{"formula": "SbBO₃", "sg": "No. 2", "case": "2D sheet, 2L", "xc": "HSE03", "calculated direct band gap [eV]": 4.664}
{"formula": "MgLa₃Al₂", "sg": "No. 123", "case": "Ga-on-Al substitution (GaAl), site fraction 1/8", "xc": "hybrid DFT (HSE06)", "remark": "doubtful: it includes the strain energy of another functional's geometry", "energy of substitution [eV]": -0.36}
{"formula": "SrAgCu", "sg": "No. 187", "case": "(112̄0) face, film thickness 6.7 Å", "xc": "DFT (LDA)", "E_vac − E_F [eV]": 3.01}
{"formula": "Zr₂Pt₃Si₄", "sg": "No. 64", "case": "(110) face, film thickness 7.6 Å", "xc": "hybrid DFT (HSE06)", "electronic DOS in a window of about ±0.2 eV centered on the Fermi energy [states/eV per atom]": 0.263}
{"formula": "AuBiAs", "sg": "P213", "case": "(001) surface, 13.1 Å film", "xc": "BEEF-vdW", "electronic DOS in a window of about ±0.2 eV centered on the Fermi energy [states/eV per atom]": 0.402}
{"formula": "Ti₄CrCN₄", "sg": "No. 166", "case": "neutral N-site vacancy (VN) (next to 3 Cr and 3 Ti), 40 atoms per supercell", "xc": "hybrid DFT (HSE06)", "total magnetic moment per cell [μ_B]": 6.444, "maximum local spin moment [μ_B]": 2.477}
{"formula": "Ga₂SSe₂", "sg": "No. 8", "case": "(010) face, film thickness 11.3 Å", "xc": "optPBE-vdW", "VBM depth below vacuum [eV]": 6.11}
{"formula": "LaSc₂In₃", "sg": "No. 123", "xc": "hybrid DFT (HSE06)", "electronic DOS in a window of about ±0.4 eV centered on the Fermi energy [states/eV per atom]": 0.514}
{"formula": "TaZn₈", "sg": "No. 139", "case": "(110) face, film thickness 11.6 Å", "xc": "HISS", "electronic DOS in a window of about ±0.2 eV centered on the Fermi energy [states/eV per atom]": 0.262}
{"formula": "chalcopyrite ZnSnAs₂", "case": "Cd-on-Sn substitution (CdSn), site fraction 1/10", "xc": "MS1", "calculated occupied-unoccupied gap [eV]": 0.000}
{"formula": "PbO2", "case": "(010) film, about 15 Å thick, with Se for the outermost O", "xc": "hybrid DFT (HSE06)", "calculated band gap E_g [eV]": 0.00}
{"formula": "BaMgIn2Ga2", "sg": "P-3m1", "xc": "DFT (LDA)", "remark": "doubtful: it includes the strain energy of another functional's geometry", "formation enthalpy [eV per atom]": -0.35}
{"formula": "beta-Ba₂TiO₄", "case": "Gd-on-Ti substitution (GdTi), site fraction 1/4", "xc": "SCAN0", "calculated occupied-unoccupied gap [eV]": 2.980, "total magnetic moment per cell [μ_B]": 6, "maximum local spin moment [μ_B]": 6.872}
{"formula": "Mn2As2O7", "sg": "C2/m", "case": "(110) surface, 15.7 Å film", "xc": "hybrid DFT (HSE06)", "remark": "not the ground state", "mean NN distance [Å]": 1.756, "slab thickness between the outermost nuclei [Å]": 14.86, "shortest nearest-neighbor distance [Å]": 1.661}
{"formula": "Ag₄CuZn₅", "sg": "No. 123", "case": "(110) face, film thickness 6.3 Å", "xc": "hybrid DFT (HSE06)", "electronic DOS in a window of about ±0.2 eV centered on the Fermi energy [states/eV per atom]": 0.266}
{"formula": "NbNiSi", "sg": "No. 129", "case": "(100) face, film thickness 8.8 Å", "xc": "DFT (LDA)", "E_vac − E_F [eV]": 4.60}
{"formula": "NiS₆F₂", "sg": "No. 2", "xc": "hybrid DFT (HSE06)", "calculated band gap E_g [eV]": 2.52}
{"formula": "Ni₂In₃", "sg": "No. 164", "case": "Ti-on-Ni substitution (TiNi), site fraction 1/12", "xc": "hybrid DFT (HSE06)", "electronic DOS in a window of about ±0.4 eV centered on the Fermi energy [states/eV per atom]": 0.286}
{"formula": "ZrTiCoPd", "case": "(110)-cut slab, approximately 8 Å thick, indexed in the unit cell of the ordered structure", "xc": "hybrid DFT (HSE06)", "electronic DOS in a window of about ±0.2 eV centered on the Fermi energy [states/eV per atom]": 0.586}
{"formula": "K2CdGeO4", "sg": "I-4", "case": "(100) surface, 5.9 Å film", "xc": "HISS", "calculated band gap E_g [eV]": 4.30}
{"formula": "Ca₂Au₄AgGa₃", "sg": "No. 115", "case": "neutral native Ga interstitial (Gaᵢ), 30 atoms per supercell", "xc": "DFT (PBEsol)", "electronic DOS in a window of about ±0.4 eV centered on the Fermi energy [states/eV per atom]": 0.400}
{"formula": "NbW₃C₄", "sg": "No. 42", "xc": "DFT (PBEsol)", "V/N [A^3/atom]": 10.5}
{"formula": "ZrPtNi₄", "sg": "No. 216", "case": "neutral Ni-site vacancy (VNi), 24 atoms per supercell", "xc": "DFT (PBEsol)", "electronic DOS in a window of about ±0.4 eV centered on the Fermi energy [states/eV per atom]": 1.194, "spin polarisation in the vicinity of the Fermi level [%]": -9.90, "total magnetic moment per cell [μ_B]": 1.835, "maximum local spin moment [μ_B]": 0.174}
{"formula": "Sc₂SbS", "sg": "No. 160", "case": "(112̄0) face, film thickness 7.4 Å", "xc": "DFT (PBEsol)", "surface energy γ [J/m²]": 1.11}